DFT results

Task: estimate the OFR2 result for phosphorus at the boron position (PB) in AlB$_2$ (space group P6/mmm, no. 191) (1/48 substitution) (remark: doubtful).
Answer: substitution energy 2.67 eV

Q: What does r2SCAN-L give for gold at the nickel position (AuNi) in NiRh$_2$YSi$_2$ (space group Imma, no. 74) (1/6 substitution) (remark: doubtful: it includes the strain energy of another functional's geometry)?
A: The substitution energy is 1.44 eV.

Q: What does vdW-DF-C09 give for chlorine at the selenium position (ClSe) in GaZn$_2$AgSe$_4$ (space group I-42m, no. 121) (1/16 substitution) (remark: doubtful: it includes the strain energy of another functional's geometry)?
A: The substitution energy is 0.55 eV.

Task: estimate the LDA result for germanium at the zinc position (GeZn) in zinc blende ZnS (1/16 substitution) (remark: doubtful: it includes the strain energy of another functional's geometry).
Answer: substitution energy 2.34 eV

Task: estimate the r2SCAN result for ruthenium at the tantalum position (RuTa) (site 1 of 3) in Ta$_3$Zr$_2$HfN$_6$ (space group P3m1, no. 156) (1/12 substitution).
Answer: substitution energy 3.86 eV

Q: What does r2SCAN give for bismuth at the antimony position (BiSb) in Cu$_3$SbSe$_4$ (space group I-42m, no. 121) (1/4 substitution)?
A: The substitution energy is 0.05 eV.

Task: estimate the HSE06 result for Ag substituting for In (next to 12 Cu, 3 Hf and 1 In) in HfCu8In3 (space group Cm) (1 in 9).
Answer: substitution energy 0.00 eV

Q: What does HSE06 give for scandium at the titanium position (ScTi) (next to 4 Cu and 4 Ru) in CuRu$_3$Ti$_4$ (space group Pmmm, no. 47) (1/16 substitution)?
A: The substitution energy is 0.17 eV.

Task: estimate the HSE06 result for arsenic at the selenium position (AsSe) (site 1 of 5) in Pt$_4$SSe$_5$Te$_2$ (space group P3m1, no. 156) (1/15 substitution) (remark: doubtful: it includes the strain energy of another functional's geometry).
Answer: substitution energy 0.08 eV

Task: estimate the r2SCAN+D3(BJ)-ATM result for Cd substituting for Al in BiAlO3 (space group P4mm) (1 in 8).
Answer: substitution energy 7.06 eV

Q: What does PET-OMat-S+D3(BJ) (machine-learned potential) give for iodine at the sulfur position (IS) (site 1 of 6) in In$_2$Na$_2$SiS$_6$ (space group Cc, no. 9) (1/24 substitution)?
A: The substitution energy is 0.57 eV.

Q: What does HSE06 give for niobium at the zirconium position (NbZr) (site 1 of 2) in ordered Hf$_{0.5}$Zr$_{0.375}$Ti$_{0.125}$ (space group Pmn2$_1$, no. 31) (1/12 substitution)?
A: The substitution energy is 0.58 eV.

Task: estimate the HSE06+D3(BJ) result for phosphorus at the sulfur position (PS) (site 1 of 4) in Mo$_4$S$_4$Se$_3$Te (space group P1, no. 1) (1/8 substitution).
Answer: substitution energy 1.53 eV

Q: What does r2SCAN+rVV10 give for gallium at the cadmium position (GaCd) in Cd$_3$BeSe$_4$ (space group P-43m, no. 215) (1/12 substitution)?
A: The substitution energy is 1.33 eV.

Q: What does PET-OMat-S (machine-learned potential) give for antimony at the hafnium position (Sb$_{Hf}$) in VHfS$_4$ (space group P-3m1, no. 164) (1/6 substitution) (remark: doubtful: it includes the strain energy of another functional's geometry)?
A: The substitution energy is 4.92 eV.

Task: estimate the r2SCAN result for zinc at the gallium position (ZnGa) (site 3 of 4) in ordered Ga$_{0.875}$Al$_{0.125}$Sb (space group Amm2, no. 38) (1/14 substitution) (remark: doubtful).
Answer: substitution energy 0.33 eV